Calculated properties

[HSE06+D3(BJ)] monoclinic S2 Se8 Sn4 Zr1 (Cm), two-dimensional structure, 2-layer-thick film: theoretical band gap = 0.93 eV
[r2SCAN+rVV10] tetragonal Mn1 Se4 Si1 Tl2 (I4̄2m) (remark: not the ground state): largest single-site spin moment (m_max) = 4.457 μ_B